| formula | case | functional | remark | result |
|---|---|---|---|---|
| BeZn₃Si₄C₄S₄ | 2D sheet | DFT-PBE | doubtful | vacuum work function 4.06 eV |
| (0001) hexagonal CrSi₂ surface | slab thickness = 6.4 Å | DFT-PBE | doubtful | specific surface energy 1.91 J/m2 |